DFT results

[r²SCAN+rVV10] α-cristobalite SiO2(101) with single silanols (one OH per surface Si) at 4.9 per nm², reaction O-VO(OiPr)2* + H2O + H2O → O-VO(OH)(OiPr)* + iPrOH + H2O (co-reactant's ligand exchange; following O-H* + VO(OiPr)3 → O-VO(OiPr)2* + iPrOH; the grafted V is bonded to one O of the surface), A = 1.63 nm² per surface cell: zero-point correction to Ea from the adsorbed state = -0.09 eV, difference in zero-point energy between the transition state and the separated reactants = 0.14 eV, zero-point correction to the co-adsorption energy of both molecules before reaction = 0.23 eV, ZPE contribution to the overall reaction energy, with reactants and products both at infinite separation = 0.10 eV